Calculated properties

1. 4H-silicon carbide, oxygen–aluminum defect pair (O_i–Al_Si), most favourable atomic arrangement for each defect charge: DD-r2SCAN (remark: not checked against measurements) transition level ε(1+/0) measured from the VBM 0.27 eV, pressure coefficient of the (+1/0) transition level relative to the valence band maximum 3 meV/GPa, pressure coefficient of the depth of the (+1/0) charge transition level below the conduction band edge 0 meV/GPa
2. MgZn3Se4 (P-43m, No. 215), copper substitutional on zinc (Cu_Zn), ordered phase of the alloy: r²SCAN Q_Bader(Cu), q = +1 0.60 e, Q_Bader(Cu), q = 0 0.58 e, Q_Bader(Cu), q = -1 0.41 e
3. wurtzite AlN (P63mc), Sc on Al's site next to Ti on Al's site, charge -1, spin 1, about Cs symmetry, nucleus: Al with 4 N at 1.84 to 1.90 Å, 3.18 Å from the atom with the most spin, mean of 2 alike: r2SCAN on HSE06 geometries (remark: the isotropic part lacks core polarization) isotropic component of the aluminum-27 hyperfine interaction 11.9 MHz, ²⁷Al dipolar hyperfine coupling b (A_∥ = a_iso + 2b) 0.78 MHz
4. m-zirconia, vanadium substitutional on zirconium, M_tot = 2 μ_B at q = -1, M_tot = 3 μ_B at q = -2: DD-r2SCAN mass-weighted displacement ΔQ between charge states -1 and -2 2.09 amu^½ Å, peak atomic displacement for the -1/-2 charge-state pair 0.22 Å
5. OH-terminated α-cristobalite SiO2(101) with 4.9 OH nm⁻² as single silanols, reaction O-W(NtBu)2(NMe2)* + N2H4 → O-W(NtBu)2(NHNH2)* + HNMe2 (co-reactant's ligand exchange; following O-H* + W(NtBu)2(NMe2)2 → O-W(NtBu)2(NMe2)* + HNMe2; the grafted W is bonded to one O of the surface), 1.63 nm² supercell: transition-state theory on rev-vdW-DF2//r2SCAN+rVV10 (remark: r2SCAN+rVV10 missed its lab check on barriers; a higher saddle may lie on the way; a lower path may exist) log10 of the rate constant (s⁻¹) for reaction from the adsorbed state at 300 °C 4.1, log10 of the rate constant (s⁻¹) for reaction from the adsorbed state at 400 °C 5.5
6. amorphous gallium zinc oxide with an atomic Ga:Zn ratio of 1:5, O atom (bonded to 3 Zn; 3.26 Å from the defect) at an O vacancy holding one H (charge +1; as H on metal; the missing O was bonded to 5 Zn; nearest metals Zn at 1.9 Å, Zn at 2.3 Å, Zn at 2.3 Å, Zn at 2.4 Å and Zn at 2.7 Å): r²SCAN (remark: such values missed their lab check; a learned potential made the glass) ¹⁷O quadrupolar coupling constant C_Q 3.72 MHz, η_Q 0.31
7. reaction of [ReO3(OH)(H2O)] with C4H6O6 in water to give [ReO3(C4H5O6)(H2O)] and H2O, ligand, in any protonation state: L-tartrate: LC-ωPBE-D3(BJ)/SMD//B3LYP-D4 with no outer waters (remark: not checked against measurements, and ωB97M-V/SMD's mean absolute error on binding constants is 9.3 log units) log10 equilibrium constant (25 °C) -1.7
8. gaseous Y(SH)2, name: bis(sulfanyl)yttrium: binary-encounter-Bethe (BEB) theory on G0W0 levels//ωB97X-D3(BJ) (remark: not checked against measurements) total ionisation cross section σ_ion for 50 eV electrons 14.6 Å², total ionisation cross section σ_ion for 70 eV electrons 14.5 Å², total ionisation cross section σ_ion for 100 eV electrons 13.3 Å², total ionisation cross section σ_ion for 200 eV electrons 9.78 Å², total ionisation cross section σ_ion for 500 eV electrons 5.43 Å², total ionisation cross section σ_ion for 1000 eV electrons 3.22 Å²
9. MgZnO2 (Pmc21, No. 26), ruthenium substitutional on zinc (Ru_Zn), ordered phase of the alloy: DD-RSH-CAM (remark: less sure for a partly filled d or f shell; the host's gap may be too wide) transition level ε(3+/2+) measured from the VBM 1.38 eV, transition level ε(3+/2+) measured down from the CBM 4.35 eV, transition level ε(2+/1+) measured from the VBM 2.77 eV, transition level ε(2+/1+) measured down from the CBM 2.96 eV, transition level ε(1+/0) measured from the VBM 3.54 eV, transition level ε(1+/0) measured down from the CBM 2.19 eV
10. A-type lanthanum oxide, fluorine substitutional on oxygen (F_O), O site with La coordination number 6 and average bond distance 2.73 Å, supercell moment 0 μB for charge +1, 1 μB for charge 0: HSE06 (remark: such energies were too low in their lab check) vertical photoionisation energy for electron release from charge state 0 1.26 eV
11. V_O with 2 added H near the a-Al2O3/a-SiO2 interface, at a depth of 5.2 Å in amorphous Al2O3 from interface 1: HISS (remark: one site in one model; a nearby site is lower; a lower state of another sort isn't counted; includes a wider rearrangement of the stack; a lower structure may be missing; the passivant doesn't stay bonded at the defect; an unsure charge correction; not checked against measurements) E_bind(2 H) referenced to free atoms, positive for binding, at E_F = E_V of a-Al2O3 11.75 eV
12. amorphous phase of In-Ga-Zn-O with 1:3:6 cation stoichiometry, O atom (bonded to 2 Ga and 1 Zn at 1.85 to 2.10 Å), defect-free, melt-quenched sample 8: r²SCAN (remark: such values missed their lab check; a learned potential made the glass; the sign means little, as η is near 1) ¹⁷O quadrupolar coupling constant C_Q 5.62 MHz, η_Q 0.93
13. Al4Sb3As (P-43m, No. 215), interstitial ruthenium atom (Ru_i), ordered phase of the alloy: DD-RSH-CAM (remark: a lower state may be missing; a charge may not be stable; this method missed its lab check) highest stable charge q 2 e
14. P_Ru in a-Ru37Ta37N26, sample mean, one value per site: PBEsol on r2SCAN geometries (remark: not checked against measurements; a learned potential made the glass; only 2 sites gave a value; sites were chosen for an easy hop of the host's atom) activation barrier for a jump into an adjacent vacant Ru site 1.29 eV
15. Ir at the Σ17 (530)/[001] STGB of body-centered cubic Mo, area per solute atom of 0.87 nm²: PBEsol (remark: the same calculation in r2SCAN missed its lab check) lowest segregation energy, referenced to a substitutional site in bulk Mo (negative values favour segregation) -1.24 eV
16. amorphous phase of In-Ga-Zn-O with 2:1:2 cation stoichiometry, Zn atom (bonded to 4 O; 2.74 Å from the defect) at interstitial H (charge -1; as H on metal; nearest metals In at 1.8 Å, In at 2.0 Å, Zn at 2.4 Å, Zn at 2.7 Å and In at 3.2 Å): r²SCAN (remark: not checked against measurements; a learned potential made the glass; usually not the lowest form at this charge; without the cell's charged background, about 0.2 eV higher per unit of positive charge; with the core hole its sign may differ) initial-state Zn 1s binding energy relative to the average for zinc in the defect-free film -0.07 eV, initial-state Zn 1s core-level shift (CLS) from the same atom's binding energy in the pristine structure -0.20 eV
17. reactant-side complex (gas-phase protolysis, Ti(CH3O)F3 + CH3OH → Ti(CH3O)2F2 + HF), spin-zero state: PBE0-D3(BJ)//ωB97X-D3(BJ) (remark: not checked against measurements) enthalpy at 298 K with respect to the infinitely separated reactants -45.2 kJ/mol
18. perovskite CaTiO3 with 6 Ca replaced by Pb in a supercell of 8 formula units, disorder represented by one SQS, zero external stress, Pmm2 space group, a ≤ b ≤ c in pseudocubic notation: LDA (remark: not checked against measurements; functionals give different forms of the perovskite cell; one mode may be slightly unstable; includes local shifts around the defects) mean Ti polar displacement along the a axis 0.000 Å, mean Ti polar displacement along the b axis 0.000 Å, average polar shift of Ti in the c direction 0.294 Å
19. CH on S's site in free-standing monolayer 1T-PtS2: dielectric-dependent range-separated hybrid r2SCAN (remark: such values missed their lab check) transition level ε(1+/0) measured from the VBM 0.42 eV, transition level ε(1+/0) measured down from the CBM 2.74 eV, ε(+1/0) vs. vacuum -6.84 eV, transition level ε(0/1-) measured from the VBM 1.39 eV, transition level ε(0/1-) measured down from the CBM 1.77 eV, ε(0/-1) vs. vacuum -5.87 eV
20. reaction Hf(N(CH3)2)3(Cp)* → Hf(cyclo[CCHCHCHCH])(N(CH3)2)3* + H* on Si-terminated HfSi(210) (axes b < c < a): harmonic transition-state theory on RPBE//rev-vdW-DF2 log10 of the reactive sticking coefficient at 300 °C -22.1
21. BiSbTe3 (P2/m, No. 10), magnesium substitutional on bismuth (Mg_Bi), ordered phase of the alloy: r2SCAN+rVV10 Q_Bader(Mg), q = -1 1.62 e
22. C-type scandium oxide, nitrogen–fluorine defect pair (N_O–F_O), q = 0, point group C1: r²SCAN average N–Sc bond length over 4 bonds to the defect N 2.074 Å, average F–Sc bond length over 2 bonds to the defect F 2.169 Å, net μ_spin 0 Bohr magnetons
23. W(110) with one threefold-site O atom per two top-layer W atoms (2×1 periodicity), F atom (in F5Mo; bonded to Mo; F-Mo 1.82 Å) of reacted MoF6 (split into F5Mo (on O and W) and F (on W)), coverage = 0.88/nm2: RPBE ΔSCF on r2SCAN+rVV10 geometries (remark: not checked against measurements; other products may be lower) F 1s binding energy shift relative to F bonded to Mo in gas-phase MoF6 (work function of the adsorbate-free surface added) -3.58 eV
24. H-decorated V_O near the interface between amorphous SiO2 and the (-201) face of β-Ga2O3, site 1.0 Å deep in the β-Ga2O3 layer from interface 1: HISS (remark: one site in one model; a nearby site is lower; a lower state of another sort isn't counted; the passivant doesn't stay bonded at the defect; the defect moves or rebonds away from this site; not checked against measurements) detachment energy of hydrogen as a free atom, with the charge state staying at +2 4.05 eV